crystal  symmetry  system  theory  static dielectric constant used in AMSET  effective polar optical phonon energy ħω_po [meV]
AgIn<sub>3</sub>P<sub>2</sub>Te<sub>2</sub>  P-4m2  -  phonons at Γ and the response to a field (r2SCAN+rVV10)  12.9  30
olivine-type Mg<sub>2</sub>GeSe<sub>4</sub>  -  -  phonons at Γ and the response to a field (r2SCAN+rVV10)  10.4  35
AgZnInSe<sub>3</sub>  Cm  -  phonons at Γ and the response to a field (r2SCAN)  11.0  25
Ag2HgSnTeS3  P1  temperature: 600, bands: hse06, carriers: holes, doping: 19  phonons at Γ and the response to a field (r2SCAN)  15.1  16
CdGe<sub>2</sub>O<sub>5</sub>  P-1  -  phonons at Γ and the response to a field (r2SCAN+rVV10)  12.7  57
TlLaF<sub>4</sub>  P4/mmm  -  phonons at Γ and the response to a field (r2SCAN+rVV10)  12.8  39
Hg<sub>2</sub>ZnS<sub>3</sub>  Cmc2<sub>1</sub>  temperature: 300, bands: hse06, carriers: electrons, doping: 18  phonons at Γ and the response to a field (r2SCAN)  15.5  25
stannite-type CuZn<sub>2</sub>GaSe<sub>4</sub>  -  -  phonons at Γ and the response to a field (r2SCAN)  10.4  30
CdSiP<sub>2</sub> chalcopyrite  -  temperature: 600, carriers: holes, doping: 19  phonons at Γ and the response to a field (r2SCAN+rVV10)  12.0  40
Cd<sub>4</sub>TeS<sub>3</sub>  I-42m  temperature: 300, bands: hse06, carriers: electrons, doping: 19  phonons at Γ and the response to a field (r2SCAN+rVV10)  9.6  32
Ba<sub>3</sub>In<sub>2</sub>P<sub>4</sub>  C2/c  -  phonons at Γ and the response to a field (r2SCAN+rVV10)  18.2  26
Sr<sub>4</sub>SbI<sub>5</sub>  C2/m  -  phonons at Γ and the response to a field (r2SCAN+rVV10)  7.1  17
SrBiO3  R3  -  phonons at Γ and the response to a field (r2SCAN)  22.1  50
antiperovskite Mg3AsN  Pm-3m  -  phonons at Γ and the response to a field (r2SCAN+rVV10)  29.3  42
Ca<sub>2</sub>P<sub>2</sub>Se<sub>6</sub>  P2<sub>1</sub>/c  -  phonons at Γ and the response to a field (r2SCAN)  11.3  23
Cu<sub>2</sub>InBS<sub>4</sub>  I-4  -  phonons at Γ and the response to a field (r2SCAN)  10.3  34